- CaCu₂Ge(101̄0) surface [P6₃/mmc], t_film = 7.1 Å: DFT (PBEsol) (remark: doubtful: this method may have relaxed the cell to another structure than the given one) specific surface energy 1.3 J/m2
- Zr3N2 [R3m], (11-20) surface, 4.8 Å film: PET-OMat-S (machine-learned potential) specific surface energy 1.9 J/m2
- Ti2Te [I4/mmm], (001) surface, 13.1 Å film: PET-MAD-S 1.6 (machine-learned potential) specific surface energy 2.3 J/m2
- ordered Cd₀.₄Hg₀.₆S₀.₆Se₀.₄(010) surface [Imm2], t_film = 8.5 Å: PET-MAD-S 1.6 (machine-learned potential) specific surface energy 0.3 J/m2
- Cu₂HfSe₂Te(110) surface [C2/m], t_film = 7.7 Å: r2SCAN+rVV10 (remark: doubtful: it includes the strain energy of another functional's geometry) specific surface energy 0.7 J/m2
- La₃BiSe₂(101̄0) surface [P3̄m1], t_film = 15.2 Å: r2SCAN meta-GGA specific surface energy 1.0 J/m2
- RbPS₃(110) surface [Immm], t_film = 10.7 Å: r2SCAN meta-GGA specific surface energy 0.1 J/m2
- Pb₄CdS₅(100) surface [Immm], t_film = 4.1 Å: vdW-DF2 (remark: doubtful: it includes the strain energy of another functional's geometry) specific surface energy 0.3 J/m2